DFT results

- amorphous InGaZnO4 of low density (4.75 g/cm³), O atom (bonded to 1 In and 2 Ga; 2.99 Å from the defect) at interstitial H (charge +1; as a hydroxyl; nearest metals Ga at 2.4 Å, Zn at 2.6 Å, Ga at 3.2 Å, In at 3.2 Å and Ga at 3.4 Å): DFT-r2SCAN (remark: such values missed their lab check; a learned potential made the glass; includes a lasting rearrangement of the glass) quadrupole coupling C_Q of ¹⁷O 3.59 MHz, field-gradient asymmetry η 0.43